compound & space group & case & functional & result & measured \\
\hline
wurtzite AlN & P63mc & at 15 GPa & GW (G0W0 from PBE) & computed lowest direct bandgap 6.279 eV & AlN (2H, P63mc) at ambient pressure: band gap 6.2 eV (300 K) \\
Ta2HfC3 & I4/mmm & on the lattice of Ta2NbC3 & r2SCAN & electronic DOS in a window of about ±0.2 eV centered on the Fermi energy 0.266 states/eV per atom; directionally averaged bare plasma frequency 7.043 eV; in-plane Drude plasma frequency 6.910 eV; c-axis Drude plasma frequency 7.301 eV; (ρλ)_avg over directions 9.064 10⁻¹⁶ Ω m²; basal-plane ρλ 9.334 10⁻¹⁶ Ω m² & - \\
phi-In$_{2}$Ag & - & external pressure of 4 GPa & PBEsol & bulk resistivity at room temperature 8.0 micro-ohm cm & - \\
tetragonal YC$_{2}$ & #139 & -3% uniaxial deformation along [001], cell otherwise fixed & r2SCAN & basal-plane ρλ 12.61 10⁻¹⁶ Ω m²; c-axis resistivity scaling figure of merit (ρ$_{0λ}$) 7.604 10⁻¹⁶ Ω m²; elastic strain energy 21.17 meV/atom; uniaxial stress σ (positive in tension) -17.43 GPa & - \\
CsCl-type RuTi & - & - & PBEsol & e-ph coupling constant 0.140; electron MFP at 300 K 34.08 nm & - \\
wurtzite ZnO & P63mc & - & PBE & electron effective mass m* 0.13 mₑ & electron mass 0.27 m_e (wurtzite) \\
galena (PbS) & Fm-3m & +3% biaxial strain in the (001) plane & PBEsol & computed E$_{g}$ 0.36 eV & unstrained PbS (galena, Fm-3m): band gap 0.4 eV \\
hexagonal VNb$_{2}$CN$_{2}$ & #187 & - & MACE-MPA-0 (machine-learned potential) & enthalpy of formation -0.65 eV per atom & - \\